Calculated properties

| Crystal | Symmetry | System | Functional | Remark | Result |
|---|---|---|---|---|---|
| HfO2/SiO2 on Si0.75Ge0.25(001) strained to Si | - | added S atom (bonded to 1 Si at 2.06 Å and 1 Ge at 2.31 Å with an angle of 96°; 0.1 Å into the Si0.75Ge0.25 from the Si0.75Ge0.25/SiO2 interface at the channel's upper face) at a Si dangling bond (backed by one Ge, one O and one Si) with added S (charge +1; at the Si0.75Ge0.25/SiO2 interface at the channel's upper face) in a stack | r2SCAN ΔSCF on HSE06 geometries | atoms' shifts narrowly missed their lab check; one small model of the interface; the alloy is an ordered stand-in; the defect has rebonded away from its first site | S 2p3/2 line position on the binding-energy scale (Si0.75Ge0.25 VBM at zero, calibrated to one measured line) 162.00 eV |
| wurtzite CdSe (P63mc) with Br on 1.39% of the Se sites (2.4×10²⁰ cm⁻³) | - | periodic array of neutral dopants, at the undoped r2SCAN+rVV10 lattice, no spin-orbit coupling | LAK on r2SCAN geometries | not checked against measurements | dopant-induced energy shift of the lowest-lying state split from the valence-band edge -0.250 eV; lowest-sublevel spectral weight of the split valence band edge E_v 7 %; change in energy with doping of the next-to-lowest level arising from valence band edge splitting -0.004 eV; VBM spectral weight (second split component from the bottom) 91 % |
| NbB2 | P6/mmm, No. 191 | manganese diffusion by exchange with a vacancy, on Nb's site, paired with a vacancy of Nb | DFT (r2SCAN) | this method missed its lab check; the ideal crystal is unstable in this method; an upper bound | activation energy of diffusion at a fixed vacancy concentration 5.38 eV |
| OH-terminated α-cristobalite SiO2(101), 4.9 single SiOH/nm² | - | reaction O-Fe(C5H5)* + H2O → O-Fe(OH)* + CpH (co-reactant's ligand exchange; following O-H* + FeCp2 → O-Fe(C5H5)* + CpH; the grafted Fe is bonded to one O and one OH of the surface), 1.63 nm² cell | transition-state theory on r2SCAN+rVV10 | this method missed its lab check on barriers; the products lie above the transition state | log rate (base 10, s⁻¹ per free site) with the gas at 1 Torr as the initial state, at 200 °C 5.1; log rate (base 10, s⁻¹ per free site) with the gas at 1 Torr as the initial state, at 300 °C 4.5; log rate (base 10, s⁻¹ per free site) with the gas at 1 Torr as the initial state, at 400 °C 4.2; log10(k/s⁻¹) from an intermediate at 100 °C 3.4; log10(k/s⁻¹) from an intermediate at 200 °C 5.3; log10(k/s⁻¹) from an intermediate at 300 °C 6.5 |
| wurtzite AlN | P63mc | Be on Al's site next to Mg on Al's site, in its lowest form at each charge | DD-r2SCAN | not checked against measurements | relaxation volume ΔV_rel of the -1 charge state, Fermi energy at the valence band edge 1.2 Å³; trace of the relaxation volume tensor for q = -1, E_F at the CBM -5.8 Å³; change in formation energy per unit tensile biaxial strain in the (001) plane for charge state -1 with the Fermi level at the valence band maximum -176 meV/%; strain sensitivity of the defect formation energy under [100] uniaxial tensile stress, signed minimum over orientations (q = -1, Fermi level at VBM) -65 meV/%; maximum strain derivative of the defect formation energy over orientations, uniaxial tension along [100], charge state -1, Fermi level at the VBM -58 meV/% |
| SiC | F-43m | in compression along [111], other stresses relaxed | DFT (PBEsol) | - | compressive true stress σ_true at 12% compressive strain 72.1 GPa; compressive true stress σ_true at 14% compressive strain 83.1 GPa; compressive true stress σ_true at 16% compressive strain 93.1 GPa; compressive true stress σ_true at 18% compressive strain 102.1 GPa; compressive true stress σ_true at 20% compressive strain 108.9 GPa; compressive true stress σ_true at 22% compressive strain 113.5 GPa |
| beta-Ga2O3 | C2/m | Nb on Ga's site, charge +1, spin 1/2, on the Ga site with 6 O at a mean 2.00 Å, about Cs symmetry, nucleus: Ga with 6 O at 1.92 to 2.08 Å, 3.12 Å from the atom with the most spin, mean of 2 alike | PBEsol on HSE06 geometries | - | e²qQ/h for ⁶⁹Ga 8.15 MHz; net spin within the atom's Voronoi cell 0.020 electrons |
| Sn on Si's site near the interface of pseudomorphic Si0.75Ge0.25 on Si(001) | - | 2.1 Å into the Si0.75Ge0.25 from interface 1, at a site bonded to 4 Si | TASK | one site in one model; shallow levels aren't counted | defect charge q stable over the whole Si0.75Ge0.25 bandgap 0.00 e |
| amorphous InGaZnO4 of low density (5.24 g/cm³) | - | H atom (neighbours Ga at 1.61 Å (which has 3 O); nearest O at 2.77 and 2.77 Å) at an O vacancy holding one H (charge 0; as H on metal; the missing O was bonded to 2 In and 1 Ga; nearest metals Ga at 1.9 Å, In at 2.3 Å, In at 2.4 Å, In at 2.9 Å and Ga at 3.2 Å) | DFT (r2SCAN) | a learned potential made the glass; this form is never the stable one in HSE06 | s-channel spin population in the atom's projector augmented-wave sphere 0.010 electrons |
| CH3C adsorbates on η2-CuAl(001) with Al/Cu termination, b < c < a axis convention | - | 1.23 nm² cell | rev-vdW-DF2 | not checked against measurements | average formation energy per adsorbate with respect to CH4 and H2 gases, 0.8 adsorbates/nm² 2.16 eV; average formation energy per adsorbate with respect to CH4 and H2 gases, 4.1 adsorbates/nm² 2.19 eV |
| non-crystalline In–Ga–Zn oxide with [In]:[Ga]:[Zn] = 5:1:3 | - | metal with a share of the trapped electrons at an O vacancy (charge 0) | DFT (r2SCAN) | such values missed their lab check, which had only other elements; a learned potential made the glass; some sites may ionize in a larger cell; some sites aren't minima in HSE06 | 22-site mean of the magnitude of C_Q = eQV_zz/h for In-115 where the atom in question is In 203 MHz; ¹¹⁵In quadrupole coupling e²qQ/h (C_Q), smallest magnitude among 22 sites occupied by In 88 MHz; largest absolute ¹¹⁵In quadrupole coupling constant C_Q among 22 sites where the atom is In 373 MHz; ¹¹⁵In NQCC (C_Q) magnitude scatter (1σ, N = 22 In sites) 73 MHz; mean absolute ¹¹⁵In NQCC (C_Q) for the 9 sites with 4 O in the first coordination shell 209 MHz |
| the reaction AlBrI3* → AlBrI2* + I* on Al-terminated D023-ZrAl3(110) | - | - | harmonic transition-state theory on r2SCAN+rVV10//rev-vdW-DF2 | the same calculation in rev-vdW-DF2 missed its lab check on barriers; no saddle, as the path falls straight to the products | decadic logarithm of the forward rate coefficient in s⁻¹ at 200 °C 10.6; decadic logarithm of the forward rate coefficient in s⁻¹ at 300 °C 11.0; decadic logarithm of the forward rate coefficient in s⁻¹ at 400 °C 11.3; log10 of the reverse rate constant in s⁻¹ at 300 °C, per site at unit coverages -1.4 |